{"formula": "Sr2Pd2Al", "sg": "C2/c", "xc": "r²SCAN", "n(Pd 4d) per atom summed over filled states": 9.5, "normalized first moment of the occupied Pd 4d projected density of states about EF [eV]": -3.15, "n(Al 3p) per atom summed over filled states": 2.6, "normalized first moment of the occupied Al 3p projected density of states about EF [eV]": -2.17}
{"formula": "C16H14Cl2N4OZn", "sg": "P-1", "xc": "r²SCAN+rVV10", "n(N 2p) per atom summed over filled states": 3.2, "N 2p-band center vs. VBM (occupied states) [eV]": -5.50, "n(H 1s) per atom summed over filled states": 0.7, "H 1s-band center vs. VBM (occupied states) [eV]": -6.34, "n(Cl 3p) per atom summed over filled states": 5.7, "Cl 3p-band center vs. VBM (occupied states) [eV]": -1.65}
{"formula": "Pt6Cu2In", "sg": "P42/mnm", "xc": "r²SCAN", "n(In 5p) per atom summed over filled states": 2.3, "normalized first moment of the occupied In 5p projected density of states about EF [eV]": -4.61}
{"formula": "CaMn3Al9", "sg": "C2/m", "xc": "r²SCAN", "n(Mn 3d) per atom summed over filled states": 5.9, "normalized first moment of the occupied Mn 3d projected density of states about EF [eV]": -2.47, "n(Al 3p) per atom summed over filled states": 2.3, "normalized first moment of the occupied Al 3p projected density of states about EF [eV]": -3.79}
{"formula": "La6CoIn", "sg": "C2/m", "xc": "r²SCAN", "n(La 5d) per atom summed over filled states": 2.3, "normalized first moment of the occupied La 5d projected density of states about EF [eV]": -1.19, "n(La 4f) per atom summed over filled states": 0.1, "normalized first moment of the occupied La 4f projected density of states about EF [eV]": -1.06, "n(Co 3d) per atom summed over filled states": 7.9, "normalized first moment of the occupied Co 3d projected density of states about EF [eV]": -2.16}
{"formula": "Sr2BiIn3O8", "sg": "R3m", "xc": "r²SCAN", "n(In 5p) per atom summed over filled states": 0.7, "In 5p-band center vs. VBM (occupied states) [eV]": -2.92, "n(O 2p) per atom summed over filled states": 5.0, "O 2p-band center vs. VBM (occupied states) [eV]": -2.01}
{"formula": "Sr2BiSbO6", "sg": "Pn-3", "xc": "r²SCAN", "n(Bi 6s) per atom summed over filled states": 1.8, "Bi 6s-band center vs. VBM (occupied states) [eV]": -8.09, "n(Bi 6p) per atom summed over filled states": 1.3, "Bi 6p-band center vs. VBM (occupied states) [eV]": -4.65, "n(Sb 5s) per atom summed over filled states": 0.7, "Sb 5s-band center vs. VBM (occupied states) [eV]": -8.44}
{"formula": "LaNiRhZn", "sg": "R3m", "xc": "r²SCAN", "n(La 5d) per atom summed over filled states": 2.2, "normalized first moment of the occupied La 5d projected density of states about EF [eV]": -2.44, "n(La 4f) per atom summed over filled states": 0.2, "normalized first moment of the occupied La 4f projected density of states about EF [eV]": -1.78, "n(Ni 3d) per atom summed over filled states": 8.9, "normalized first moment of the occupied Ni 3d projected density of states about EF [eV]": -1.61}
{"formula": "Cu6InAl", "sg": "Pmm2", "xc": "r²SCAN", "n(Al 3p) per atom summed over filled states": 2.8, "normalized first moment of the occupied Al 3p projected density of states about EF [eV]": -3.82}
{"formula": "CaLaCu2", "sg": "P21/m", "xc": "r²SCAN", "n(La 5d) per atom summed over filled states": 2.7, "normalized first moment of the occupied La 5d projected density of states about EF [eV]": -1.73, "n(La 4f) per atom summed over filled states": 0.1, "normalized first moment of the occupied La 4f projected density of states about EF [eV]": -1.76, "n(Cu 3d) per atom summed over filled states": 9.7, "normalized first moment of the occupied Cu 3d projected density of states about EF [eV]": -3.17}
{"formula": "Sc2AgAl8", "sg": "P4/mmm", "xc": "r²SCAN", "n(Sc 3d) per atom summed over filled states": 2.2, "normalized first moment of the occupied Sc 3d projected density of states about EF [eV]": -2.22, "n(Ag 4d) per atom summed over filled states": 9.6, "normalized first moment of the occupied Ag 4d projected density of states about EF [eV]": -7.06, "n(Al 3p) per atom summed over filled states": 2.2, "normalized first moment of the occupied Al 3p projected density of states about EF [eV]": -3.79}
{"formula": "Ti5Nb5Sn6", "sg": "Amm2", "xc": "r²SCAN", "n(Sn 5p) per atom summed over filled states": 3.0, "normalized first moment of the occupied Sn 5p projected density of states about EF [eV]": -3.17}